DFT results

substitutional F at the O site in a-InGaZnO with In:Ga:Zn = 2:1:1 (at an O site originally bonded to In at 2.02 Å, In at 2.06 Å, In at 2.12 Å) was studied in HSE (remark: a learned potential made the glass; not checked against measurements; one site in one model), where its reaction energy for filling the oxygen vacancy with ½F2 (charge state 0 → +1, Fermi level at the CBM, negative if favorable) equals -3.97 eV and its reaction energy for filling the oxygen vacancy with ½F2 (charge state +2 → +1, Fermi level at the CBM, negative if favorable) equals -4.48 eV.